Simulation summary

Formula, Symmetry, System, Theory, Remark, Result
Al2 S1 Se3 Zn1, "P1, no. 1", n-type conduction, r2SCAN + spin-orbit coupling, -, "highest power factor over relaxation time (with a coefficient of at least 100 microvolt per K, 300 K) 2.1 ×10¹⁰ W/(m K² s); highest power factor over relaxation time (with a coefficient of at least 100 microvolt per K, 600 K) 24 ×10¹⁰ W/(m K² s)"
wurtzite-stannite copper zinc silicon sulfide, -, at 600 K, DFT (r2SCAN), -, median free path (heat carriers) 86 nm; median speed (heat carriers) 2.7 km/s; median lifetime (heat carriers) 25 ps
praseodymium oxyiodide (PrOI), "P4/nmm, no. 129", at 300 K, r2SCAN+rVV10, -, frequency below which heat is carried in 100 nm grains (50%) 71 cm-1; frequency below which heat is carried in 100 nm grains (90%) 377 cm-1
aluminum phosphite (Al2(HPO3)3), "P63/m, no. 176", at 600 K, DFT (r2SCAN), -, median speed (heat carriers along the best direction) 3.5 km/s; median lifetime (heat carriers along the best direction) 3.7 ps
LaYZn2As2O2, P4mm, at 600 K, DFT (r2SCAN), -, cubic forces at classical thermal displacements percent of harmonic 25; four phonon percent of heat carrying phonons scattering 14; tunnelling percent of conductivity 10
Ag1 Bi2 O8 Ru1, "Cmmm, no. 65", at 600 K, DFT (r2SCAN), "metallic, and in good metals electrons carry most of the heat; the lattice part leaves out scattering by electrons, so may be too high", lattice thermal conductivity (a) 4.3 W/(m K); lattice thermal conductivity (b) 3.1 W/(m K); lattice thermal conductivity (c) 3.5 W/(m K)
Ag2 O2 Pd1, "Immm, no. 71", -, DFT (r2SCAN), -, percent change of axes for 1 percent of volume (a) 0.32; percent change of axes for 1 percent of volume (b) 0.07; percent change of axes for 1 percent of volume (c) 0.61
O7 Ru1 Y3, "Amm2, no. 38", -, r2SCAN and HSE06, -, largest shear thickness coupling k2 19.8 %; largest clamped film e31f 2.74 C/m²; largest harvesting figure 20.2 GPa